CuGeC [#5] was studied in r²SCAN, where its V/N equals 14.7 Å^3/atom.
Within r²SCAN, Zn3MnFe8S16 [#114] is found to have a V/N of 20.8 Å^3/atom.